r²SCAN predicts that monoclinic BaSrPb2Te4 (space group P2/m) has a mean distance d_avg of the 6 nearest atoms from the Te site of 3.364 Å.
r²SCAN gives monoclinic TlInTe (space group C2/m) a mean distance d_avg of the 6 nearest atoms from the Te site of 3.226 Å.